r2SCAN+rVV10 run on Al₂BiSb in I-42d, #122, temperature: 600 K finished: κ_lat (a axis) = 8.0 W m-1 K-1, phonon thermal conductivity along b = 8.0 W m-1 K-1, κL along c = 7.2 W m-1 K-1
r2SCAN + SOC run on Ag2CdGeTe4 in I-4 (remark: The undoped crystal's own electrons and holes change the coefficient by 10 μV/K or more up to 10¹⁸ per cm³ at 300 K, up to 10¹⁹ at 600 K and up to 10²⁰ at 900 K, and the second set's often at heavier doping and lower temperature too. Those values, of which some even have their sign reversed, hang on the gap, and on giving electrons and holes the same relaxation time. r2SCAN usually makes a gap too narrow. HSE06 gives these bands a gap of 0.61 eV) finished: intrinsic a-axis conductivity normalised by the relaxation time τ at 300 K = 0.020 ×10¹⁸ per Ω m s, intrinsic a-axis conductivity normalised by the relaxation time τ at 600 K = 0.31 ×10¹⁸ per Ω m s, intrinsic a-axis conductivity normalised by the relaxation time τ at 900 K = 1.2 ×10¹⁸ per Ω m s, σcc/τ at zero doping and T = 300 K = 0.023 ×10¹⁸ per Ω m s, σcc/τ at zero doping and T = 600 K = 0.32 ×10¹⁸ per Ω m s, σcc/τ at zero doping and T = 900 K = 1.1 ×10¹⁸ per Ω m s
DFT (r2SCAN) run on O₆SnTa₂ in C2/c, #15 finished: largest ωLO among the polar modes = 922 cm^-1
r2SCAN+rVV10 and r2SCAN run on C₂H₉Ag₂N₂S₃Sb in Pc, #7 finished: largest thickness-shear coupling k² = 2.6 %, maximum clamped-film piezoelectric constant e31,f = 0.21 C m⁻², highest piezoelectric harvester figure of merit = 0.5 GPa
HSE06 + SOC run on PbC10N2H8Br2 in C2/m, electrons finished: Seebeck coefficient at 900 K and a carrier concentration of 1e+18 cm⁻³ = -709 uV/K, Seebeck coefficient at 900 K and a carrier concentration of 1e+19 cm⁻³ = -511 uV/K, Seebeck coefficient at 900 K and a carrier concentration of 1e+20 cm⁻³ = -312 uV/K, Seebeck coefficient at 900 K and a carrier concentration of 1e+21 cm⁻³ = -108 uV/K
r2SCAN + SOC run on BaZnB2O5 in C2, holes finished: Seebeck coefficient at 300 K and a carrier concentration of 1e+18 cm⁻³ = 736 uV/K, Seebeck coefficient at 300 K and a carrier concentration of 1e+19 cm⁻³ = 538 uV/K, Seebeck coefficient at 300 K and a carrier concentration of 1e+20 cm⁻³ = 341 uV/K, Seebeck coefficient at 300 K and a carrier concentration of 1e+21 cm⁻³ = 152 uV/K
r2SCAN+U run on MgMoO₄Zn in Imma, #74 (remark: has imaginary modes) finished: most negative vibrational frequency of the lattice = -423 cm^-1, maximum phonon wavenumber = 733 cm^-1, zone-center wavenumber νLO of the highest longitudinal mode = 733 cm^-1
DFT (r2SCAN) run on O₁₂P₄RbSm in C2/c, #15, temperature: 300 K finished: phonon thermal conductivity in the a direction inside one 100 nm grain = 1.3 W m-1 K-1, single-grain lattice thermal conductivity κl (b axis, 100 nm grain) = 1.2 W m-1 K-1, grain-interior phonon thermal conductivity parallel to c at 100 nm grain size = 1.0 W m-1 K-1
r2SCAN+U run on CrInO₆Te in P-31c, #163, temperature: 300 K finished: 3rd-order/2nd-order force ratio in percent for thermal displacements with classical statistics = 13, % of heat-carrying phonon scattering from 4ph processes = 3, 100 × κC/(κP + κC) = 2
r2SCAN+U and HSE06 run on B₄Fe₃NdO₁₂ in R32, #155 finished: stiffness coefficient c11 = 328 GPa, stiffness coefficient c12 = 191 GPa, stiffness coefficient c13 = 112 GPa, stiffness coefficient c33 = 206 GPa, stiffness coefficient c44 = 50.9 GPa, stiffness coefficient c14 = 28.1 GPa
DFT (r2SCAN) run on olivine GeNaO₄Y finished: constant-volume specific heat capacity at 298 K = 0.543 J/(g K)
DFT (r2SCAN) run on Ba₃Ge₅ in Cmcm, #63 finished: electrical resistivity along the a axis at 300 K = 130 μΩ cm, ρb(300 K) = 130 μΩ cm, c-axis resistivity at 300 K = 110 μΩ cm
DFT (r2SCAN) run on Al₃GaN₄ in Pm, #6 finished: frequency of the most intense IR-active phonon = 605 cm^-1, intensity of the strongest IR band = 2087 km/mol, sum of IR intensities = 8111 km/mol, largest ωLO among the polar modes = 884 cm^-1
r2SCAN + SOC run on Dy2B4C in Immm (remark: The undoped crystal's own electrons and holes change the coefficient by 10 μV/K or more up to 10²¹ per cm³ at 300 K, up to 10²¹ at 600 K and up to 10²¹ at 900 K, and the second set's often at heavier doping and lower temperature too. Those values, of which some even have their sign reversed, hang on the overlap, and on giving electrons and holes the same relaxation time. r2SCAN can close a real gap) finished: Seebeck coefficient along a at zero doping and T = 300 K = -5 uV/K, Seebeck coefficient along a at zero doping and T = 600 K = -8 uV/K, Seebeck coefficient along a at zero doping and T = 900 K = -9 uV/K, thermoelectric power of the undoped crystal parallel to the b axis at 300 K = 0 uV/K, thermoelectric power of the undoped crystal parallel to the b axis at 600 K = -1 uV/K, thermoelectric power of the undoped crystal parallel to the b axis at 900 K = -1 uV/K
hybrid DFT (HSE06) run on In₂O₅Si in Pnnm, #58 finished: optical permittivity ε_opt = 3.01, n = 1.74, birefringence Δn = 0.037, below-gap reflectance = 0.072, electronic polarizability = 11.0 Å³ per formula unit
r2SCAN + SOC run on wurtz-stannite Ag₂CdS₄Sn, p-type carriers (remark: The undoped crystal's own electrons and holes change the coefficient by 10 μV/K or more up to 10¹⁹ per cm³ at 900 K, and the second set's often at heavier doping and lower temperature too. Those values hang on the gap, and on giving electrons and holes the same relaxation time. r2SCAN usually makes a gap too narrow. HSE06 gives these bands a gap of 1.41 eV) finished: Seebeck coefficient at 300 K and a carrier concentration of 1e+18 cm⁻³ = 504 uV/K, Seebeck coefficient at 300 K and a carrier concentration of 1e+19 cm⁻³ = 309 uV/K, Seebeck coefficient at 300 K and a carrier concentration of 1e+20 cm⁻³ = 139 uV/K, Seebeck coefficient at 300 K and a carrier concentration of 1e+21 cm⁻³ = 60 uV/K
r2SCAN+rVV10 run on MgGa2S4 in R-3m finished: constant-volume specific heat capacity at 298 K = 0.528 J/(g K)
DFT (r2SCAN) run on Cd₃HgS₄ in P-43m, #215 finished: phonon-induced slope of Eg(T) at 300 K without thermal expansion = -0.20 meV/K, explicit (electron-phonon) part of the zero-point shift of Eg = -74 meV, constant-volume vibrational band-gap renormalisation at 300 K = -110 meV
HSE06 + SOC run on YAgSeS in P21, holes finished: (S²σ/τ)_max at T = 300 K = 2.9 ×10¹⁰ W/(m K² s), (S²σ/τ)_max at T = 600 K = 11 ×10¹⁰ W/(m K² s), (S²σ/τ)_max at T = 900 K = 26 ×10¹⁰ W/(m K² s)
DFT (r2SCAN) run on cubic Li₂S finished: constant-volume specific heat capacity at 298 K = 1.36 J/(g K)
r2SCAN+rVV10 run on Ag₂MgSe₄Si in I-42m, #121, temperature: 300 K finished: 3rd-order/2nd-order force ratio in percent for thermal displacements with classical statistics = 22, % of heat-carrying phonon scattering from 4ph processes = 30, 100 × κC/(κP + κC) = 26
r2SCAN + SOC run on Sb2Se3 in C2/m (remark: The undoped crystal's own electrons and holes change the coefficient by 10 μV/K or more up to 10¹⁸ per cm³ at 600 K and up to 10¹⁹ at 900 K, and the second set's often at heavier doping and lower temperature too. Those values, of which some even have their sign reversed, hang on the gap, and on giving electrons and holes the same relaxation time. r2SCAN usually makes a gap too narrow. HSE06 gives these bands a gap of 0.75 eV) finished: Seebeck coefficient S of the undoped material at 300 K along the principal axis of lowest conductivity = 36 uV/K, Seebeck coefficient S of the undoped material at 600 K along the principal axis of lowest conductivity = 69 uV/K, Seebeck coefficient S of the undoped material at 900 K along the principal axis of lowest conductivity = 77 uV/K
r2SCAN and HSE06 run on Gd3MgAlS7 in P63 finished: largest ωLO among the polar modes = 496 cm^-1
DFT (r2SCAN) run on LaO₆Y₃ in Ia-3, #206 finished: average second-order on-site IFC of La atoms = 222 N/m, average second-order on-site IFC of Y atoms = 236 N/m, average second-order on-site IFC of O atoms = 148 N/m